- a bilayer of WSSe (S-W-Se from the bottom) on MoSe2 midway between AbA BcB and AbA CaC stacking, sites lettered from the bottom, anions in capitals, strained to a common lattice: rev-vdW-DF2 (remark: not checked against measurements; sensitive to the choice of valence shells) energy difference ΔE with respect to the AbA BcB stacking order 19.95 meV per unit cell, vertical separation between the closest atomic planes of neighboring layers 3.203 Å